Calculated properties

When B2Ta in I41/amd is calculated with r2SCAN meta-GGA, the root-mean-square displacement of Ta along one axis at 0 K is 0.026 Å and the root-mean-square displacement of B along one axis at 0 K is 0.052 Å. We ran r2SCAN meta-GGA on AlMnS7Sm3 in P63 and found that its root-mean-square displacement of Sm along one axis at 0 K is 0.037 Å, its root-mean-square displacement of Mn along one axis at 0 K is 0.049 Å, its root-mean-square displacement of Al along one axis at 0 K is 0.050 Å and its root-mean-square displacement of S along one axis at 0 K is 0.051 Å. When BrFPb in P4/nmm is calculated with r2SCAN meta-GGA, the root-mean-square displacement of Pb along one axis at 0 K is 0.041 Å, the root-mean-square displacement of Br along one axis at 0 K is 0.051 Å and the root-mean-square displacement of F along one axis at 0 K is 0.069 Å. When 2H-AlAuO2 is calculated with r2SCAN meta-GGA, the root-mean-square displacement of Au along one axis at 0 K is 0.029 Å, the root-mean-square displacement of Al along one axis at 0 K is 0.042 Å and the root-mean-square displacement of O along one axis at 0 K is 0.049 Å. When AgSe8Y5 in F-43m is calculated with r2SCAN+rVV10, the root-mean-square displacement of Ag along one axis at 0 K is 0.050 Å, the root-mean-square displacement of Y along one axis at 0 K is 0.043 Å and the root-mean-square displacement of Se along one axis at 0 K is 0.045 Å. When BaNiO5Y2 in Immm is calculated with r2SCAN+U, the root-mean-square displacement of Ba along one axis at 0 K is 0.039 Å, the root-mean-square displacement of Y along one axis at 0 K is 0.034 Å, the root-mean-square displacement of Ni along one axis at 0 K is 0.040 Å and the root-mean-square displacement of O along one axis at 0 K is 0.060 Å. When La2Te2S in Cmc21 is calculated with r2SCAN+rVV10, the root-mean-square displacement of La along one axis at 0 K is 0.038 Å, the root-mean-square displacement of Te along one axis at 0 K is 0.041 Å and the root-mean-square displacement of S along one axis at 0 K is 0.052 Å. When Ca2HfMoO6 in P21/c is calculated with r2SCAN+U, the root-mean-square displacement of Ca along one axis at 0 K is 0.049 Å, the root-mean-square displacement of Hf along one axis at 0 K is 0.027 Å, the root-mean-square displacement of Mo along one axis at 0 K is 0.030 Å and the root-mean-square displacement of O along one axis at 0 K is 0.057 Å. When 2H-NbS2 is calculated with r2SCAN+rVV10, the root-mean-square displacement of Nb along one axis at 0 K is 0.036 Å and the root-mean-square displacement of S along one axis at 0 K is 0.048 Å. When Br4Cs2Cu in Pnma is calculated with r2SCAN+rVV10, the root-mean-square displacement of Cs along one axis at 0 K is 0.055 Å, the root-mean-square displacement of Cu along one axis at 0 K is 0.053 Å and the root-mean-square displacement of Br along one axis at 0 K is 0.062 Å. When trigonal FOY is calculated with r2SCAN meta-GGA, the root-mean-square displacement of Y along one axis at 0 K is 0.034 Å, the root-mean-square displacement of O along one axis at 0 K is 0.053 Å and the root-mean-square displacement of F along one axis at 0 K is 0.059 Å. When GeSc2Te4 in C2/m is calculated with r2SCAN+rVV10, the root-mean-square displacement of Sc along one axis at 0 K is 0.051 Å, the root-mean-square displacement of Ge along one axis at 0 K is 0.055 Å and the root-mean-square displacement of Te along one axis at 0 K is 0.040 Å. When orthorhombic FeNdO3 is calculated with r2SCAN+U, the root-mean-square displacement of Nd along one axis at 0 K is 0.032 Å, the root-mean-square displacement of Fe along one axis at 0 K is 0.037 Å and the root-mean-square displacement of O along one axis at 0 K is 0.056 Å. We ran r2SCAN meta-GGA on CaAu5 in F-43m and found that its root-mean-square displacement of Ca along one axis at 0 K is 0.056 Å and its root-mean-square displacement of Au along one axis at 0 K is 0.041 Å. We ran r2SCAN meta-GGA on CaMgO7P2 in P-1 and found that its root-mean-square displacement of Ca along one axis at 0 K is 0.053 Å, its root-mean-square displacement of Mg along one axis at 0 K is 0.052 Å, its root-mean-square displacement of P along one axis at 0 K is 0.040 Å and its root-mean-square displacement of O along one axis at 0 K is 0.058 Å. When Ba2InMoO6 in I4/mmm is calculated with r2SCAN+U, the root-mean-square displacement of Ba along one axis at 0 K is 0.036 Å, the root-mean-square displacement of In along one axis at 0 K is 0.030 Å, the root-mean-square displacement of Mo along one axis at 0 K is 0.030 Å and the root-mean-square displacement of O along one axis at 0 K is 0.062 Å. When Cu3TaTe2S2 in Cmm2 is calculated with r2SCAN meta-GGA, the root-mean-square displacement of Cu along one axis at 0 K is 0.050 Å, the root-mean-square displacement of Ta along one axis at 0 K is 0.030 Å, the root-mean-square displacement of Te along one axis at 0 K is 0.038 Å and the root-mean-square displacement of S along one axis at 0 K is 0.050 Å. We ran r2SCAN meta-GGA on Ni5Ge3 in C2/c and found that its root-mean-square displacement of Ni along one axis at 0 K is 0.044 Å and its root-mean-square displacement of Ge along one axis at 0 K is 0.041 Å. When rock-salt BaS is calculated with r2SCAN+rVV10, the root-mean-square displacement of Ba along one axis at 0 K is 0.039 Å and the root-mean-square displacement of S along one axis at 0 K is 0.057 Å. We ran r2SCAN+U on F2Mn in Pa-3 and found that its root-mean-square displacement of Mn along one axis at 0 K is 0.046 Å and its root-mean-square displacement of F along one axis at 0 K is 0.065 Å. When CdMgTe2 in R3m is calculated with r2SCAN+rVV10, the root-mean-square displacement of Mg along one axis at 0 K is 0.064 Å, the root-mean-square displacement of Cd along one axis at 0 K is 0.049 Å and the root-mean-square displacement of Te along one axis at 0 K is 0.044 Å. When Mo2O7Sm2 in I41/a is calculated with r2SCAN+U, the root-mean-square displacement of Sm along one axis at 0 K is 0.035 Å, the root-mean-square displacement of Mo along one axis at 0 K is 0.031 Å and the root-mean-square displacement of O along one axis at 0 K is 0.055 Å. We ran r2SCAN meta-GGA on La4Si2O7S3 in I41/amd and found that its root-mean-square displacement of La along one axis at 0 K is 0.034 Å, its root-mean-square displacement of Si along one axis at 0 K is 0.041 Å, its root-mean-square displacement of O along one axis at 0 K is 0.057 Å and its root-mean-square displacement of S along one axis at 0 K is 0.056 Å. When BaNiC2 in Amm2 is calculated with r2SCAN meta-GGA, the root-mean-square displacement of Ba along one axis at 0 K is 0.037 Å, the root-mean-square displacement of Ni along one axis at 0 K is 0.041 Å and the root-mean-square displacement of C along one axis at 0 K is 0.059 Å.